DFT results

| compound | space group | case | functional | remark | energy of substitution [eV] |
|---|---|---|---|---|---|
| Ag3 Sb1 Se3 | R-3 | Bi replacing Sb, 1 in every 4 substituted | hybrid DFT (HSE06) | - | -0.45 |
| Au2 Ti1 | I4/mmm | Pt replacing Ti, 1 in every 9 substituted | OFR2 | doubtful: it includes the strain energy of another functional's geometry | 1.98 |
| Cu2 Ru1 Ta1 | I4/mmm | Ni replacing Ru, 1 in every 9 substituted | DFT (PBEsol) | - | 0.28 |
| rock-salt SnTe | Fm-3m | S substituting for Te, 1 in 16 | PET-OMAD-S (machine-learned potential) | - | -0.07 |
| Ba2AuIn4Ge3 | C222 | Ga substituting for Ge (4-fold site), 1 in 9 | PET-OMAD-S (machine-learned potential) | - | -0.21 |
| Sr2CoNbO6 | Fm-3m | S substituting for O, 1 in 24 | hybrid DFT (HSE06) | doubtful: it includes the strain energy of another functional's geometry | 4.39 |
| ordered Bi2Se0.5S0.5 | P-3m1 | I replacing Se, 1 in every 6 substituted | vdW-DF3-opt1 | doubtful: it includes the strain energy of another functional's geometry | -0.58 |
| kesterite CZTS | - | Y replacing Sn, 1 in every 4 substituted | OFR2 | doubtful: it includes the strain energy of another functional's geometry | -3.02 |
| Mo1 Si1 Ta1 | P-62m | As replacing Si (6-fold site), 1 in every 9 substituted | r2SCAN+SOC | doubtful: it includes the strain energy of another functional's geometry | 0.70 |
| Ag1 Gd1 Mg1 | P31m | Y replacing Gd, 1 in every 9 substituted | hybrid DFT (HSE06) | not the ground state; doubtful: it includes the strain energy of another functional's geometry | -0.12 |
| Nb6 Ta1 Ti1 | Amm2 | Mn replacing Nb (site 2 of 4), 1 in every 24 substituted | DFT (r2SCAN) | - | 0.48 |
| C15 TaCr2 | - | Ru replacing Cr, 1 in every 16 substituted | hybrid DFT (HSE06) | - | -1.13 |